Calculated properties

Formula & Symmetry & Theory & Canting angle of the magnetic moments [deg] & Weak FM moment per magnetic site [μB] \\
\hline
Rh2O3(II)-type Fe2O3 & Pbcn & r2SCAN+U with spin-orbit coupling & 0.03 & 0.003 \\